Computed values

* wurtzite ZnO [P6₃mc], palladium incorporated on the zinc sublattice, charge 0, spin 1, about Cs symmetry, nucleus: Zn with 4 O at 1.97 to 1.98 Å, 3.2 Å from the atom with the most spin: HSE06 (remark: the isotropic part lacks core polarization) isotropic ⁶⁷Zn hyperfine coupling a -2.18 MHz, axial ⁶⁷Zn hyperfine coupling b (A∥ = a + 2b) -0.19 MHz